Simulation summary

Rh0.767Co0.233Ga (Pm-3m), substitutionally disordered alloy
functional: r2SCAN meta-GGA
E_mix: 7.6 meV/atom
enthalpic interaction parameter: 0.085 eV per shared site
theoretical density: 10.21 g cm⁻³
relative excess volume V^E/V_Vegard: 0.9 %

monoclinic Cu2TiTe3 (C2/m), I-for-Te substitution, site 4i at 0.09 0 0.83
functional: r²SCAN with HSE06 band edges
(0/1+) thermodynamic transition level above the valence band edge: 0.28 eV
(0/1+) thermodynamic transition level below the conduction band edge: 0.11 eV

hexagonal Ba4Nb2O9 (P63/m), (10-14) face, terminated by 3 O, with NbO2 beneath, from the bulk band edges
functional: HSE06 hybrid DFT
EA: 0.72 eV

rhombohedral CaAl2O(BO3)2 (R-3c), Si-for-B substitution
functional: HSE06 hybrid DFT
(0/1+) thermodynamic transition level above the valence band edge: 3.24 eV
(0/1+) thermodynamic transition level below the conduction band edge: 3.34 eV
(1-/0) thermodynamic transition level above the valence band edge: 4.79 eV
(1-/0) thermodynamic transition level below the conduction band edge: 1.80 eV

bixbyite Y2O3, pair made of a native O interstitial and a Si-for-Y substitution
functional: HSE06 hybrid DFT
remark: the host may rearrange around Si_Y–O_i(+3)
metastable (2+/3+) thermodynamic transition level above the valence band edge: 0.95 eV
metastable (2+/3+) thermodynamic transition level below the conduction band edge: 4.71 eV

Si, pair made of an interstitial F atom and an interstitial C atom
functional: HSE06 hybrid DFT
association energy (Fermi level at the valence band maximum, positive means attraction): 0.73 eV
association energy (Fermi level in the middle of the gap, positive means attraction): 1.63 eV
association energy (Fermi level at the conduction band minimum, positive means attraction): 1.80 eV
association energy (neutral pair from neutral constituents, positive means attraction): 2.21 eV

rhombohedral Ba3V2O8 (R-3m), Ba vacancy hopping, ion charge: 2, path: the easiest that leads in all three directions
functional: r²SCAN on a learned potential's paths
energy barrier for 3D migration: 2.97 eV

IrIn2 (Fddd), (010) surface, ending in In over Ir2In2
functional: r2SCAN meta-GGA
E_surf: 1.02 J/m²

WSe2, Cu migration by the interstitial mechanism, bulk 2H, charge +1
functional: RPA+ on r²SCAN's orbitals
remark: this method missed its lab check
diffusion barrier in the (0 0 1) plane: 0.41 eV

calcite-type ZnCO3, native Zn interstitial
functional: r²SCAN with HSE06 band edges
remark: further charges may be stable
(1+/2+) thermodynamic transition level above the valence band edge: 3.21 eV
(1+/2+) thermodynamic transition level below the conduction band edge: 2.61 eV
(0/1+) thermodynamic transition level above the valence band edge: 3.76 eV
(0/1+) thermodynamic transition level below the conduction band edge: 2.06 eV

orthorhombic YVO4 (Cmcm), F-for-O substitution, site 8f at 0 0.26 0.06
functional: r²SCAN with HSE06 band edges
remark: further charges may be stable
emission linewidth at room temperature for hole capture by the 0 charge state: 0.74 eV

orthorhombic Y3WO7 (C2221), (110) face, terminated by half a layer of O, with 3 O beneath, from the bulk band edges
functional: r²SCAN+U
E_vac − E_VBM: 4.79 eV

dolomite-type BaTi(BO3)2, Be-for-B substitution
functional: r²SCAN with HSE06 band edges
remark: further charges may be stable; The perfect crystal gains by a distortion that a defect or a carrier set off in another calculation, so it is probably unstable at 0 K, and these numbers are for the undistorted form
unpaired-spin count for q = +2: 1
unpaired-spin count for q = 0: 1
unpaired-spin count for q = -1: 0.00

monoclinic Rb2SrThS4 (P2/m), Sr antisite on the Th site
functional: r²SCAN+rVV10 with HSE06 band edges
remark: further charges may be stable
unpaired-spin count for q = 0: 0.00
unpaired-spin count for q = -1: 1
unpaired-spin count for q = -2: 0.00

tetragonal ZnGa2S4 (P-42m), Zn monovacancy, in the growth that favours it most
functional: r²SCAN with HSE06 band edges
remark: further charges may be stable
formation energy in the +2 charge state with the Fermi level at the valence band maximum: -0.07 eV
formation energy in the 0 charge state with the Fermi level at the valence band maximum: 1.52 eV
formation energy in the -1 charge state with the Fermi level at the valence band maximum: 2.71 eV
formation energy in the -2 charge state with the Fermi level at the valence band maximum: 4.39 eV

P4ON6 (Pnnm), Cl on O's site
functional: DD-RSH-CAM
(0/1+) thermodynamic transition level above the valence band edge: 3.63 eV
(0/1+) thermodynamic transition level below the conduction band edge: 4.10 eV
(1-/0) thermodynamic transition level above the valence band edge: 3.97 eV
(1-/0) thermodynamic transition level below the conduction band edge: 3.76 eV